When MoGeSi (I4mm) is calculated with PBEsol, the heat of formation is -0.40 eV atom⁻¹.